When AuHf30SbC15TeBr28 (No. 8) is calculated with r2SCAN, the magnetic moment is 0.00 μB/atom.
We ran r2SCAN on Ir2SnAs4Te (No. 58) and found that its magnetic moment is 0.00 μB/atom.
When copper nickel technetium oxide (Cu2NiTcO4) (No. 2) is calculated with r2SCAN+U, the magnetic moment is 0.00 μB/atom.
We ran HSE06 on SnGe12Si4 (Fd-3m) and found that its magnetic moment is 0.00 μB/atom.
When iron cobalt boride (FeCoB) (No. 127) is calculated with r2SCAN, the magnetic moment is 1.24 μB/atom.
When sodium silver scandium oxide (NaAgSc2O4) (No. 194) is calculated with r2SCAN+rVV10, the magnetic moment is 0.00 μB/atom.
When LiAl7As6S2 (No. 115) is calculated with r2SCAN+rVV10, the magnetic moment is 0.00 μB/atom.
When Ga3Si6N11 (No. 189) is calculated with r2SCAN, the magnetic moment is 0.00 μB/atom.
We ran r2SCAN+rVV10 on Ag2Te (disilver telluride) (No. 19) and found that its magnetic moment is 0.00 μB/atom.
When hafnium zirconium selenide (HfZr3Se2) (No. 99) is calculated with r2SCAN, the magnetic moment is 0.00 μB/atom.
When intermetallic Ca3Pd4Sn13 (No. 223) is calculated with r2SCAN, the magnetic moment is 0.00 μB/atom.
When beryllium tin fluoride (BeSnF4) (No. 62) is calculated with r2SCAN+rVV10, the magnetic moment is 0.00 μB/atom.